Computed values

LAK on r²SCAN geometries predicts that an O atom (bonded to 2 In and 2 Ga at 1.86 to 2.19 Å) in low-density amorphous structure of InGaZnO4 at 4.75 grams per cubic centimetre (quenched sample no. 5, free of defects) (remark: such values missed their lab check; a learned potential made the glass; the sign means little, as η is near 1) has a C_Q(¹⁷O) of -2.12 MHz.